First-principles data

non-crystalline InGaZnO₄, H atom (neighbours Ga at 1.67 Å (which has 4 O), In at 2.03 Å (5 O); nearest O at 2.49 and 2.50 Å) at an O vacancy holding two H (charge 0; as two H on metals; the missing O was bonded to 2 In, 1 Ga and 1 Zn; nearest metals Ga at 2.1 Å, In at 2.2 Å, Zn at 2.3 Å, In at 2.5 Å and Zn at 3.2 Å) | LAK on r2SCAN geometries (remark: such values missed their lab check, which had only other elements; a learned potential made the glass) | C_Q (e²qQ/h) of ²H: 0.051 MHz | quadrupole asymmetry parameter η: 0.60